First-principles data

tetragonal RhCs2ClBr5 [I4mm] | GGA-PBEsol | calculated VBM–CBM gap 0.00 eV
orthorhombic ZnHg3SeTe3 [Pmm2] | r²SCAN | atomic volume 32.2 Å^3/atom
hexagonal Ga2Cu2ZrY [P-6m2] | GGA-PBEsol | ΔE_f -0.53 eV atom⁻¹
Cu4SnSiS6 [Cm], -3.6% biaxial strain in the (001) plane | PET-OMat-S (machine-learned potential) | strain-induced change in total energy 21.13 meV per atom | average of the two in-plane principal stresses (tension taken as positive) -5.156 GPa
rhombohedral Ge5SnN8 [R-3m] | GLLB-SC | electron effective mass m* 0.18 m₀
Sc2S2Se [Immm] | GGA-PBEsol | bulk elastic modulus 59 GPa
cubic ZnNiRuZr [F-43m] | MACE-MPA-0 (machine-learned potential) (remark: without LO-TO splitting) | maximum zone-center phonon frequency (no LO-TO splitting) 193 cm-1
trigonal AlPGeS [P3m1] | LDA | ΔE_f -0.49 eV atom⁻¹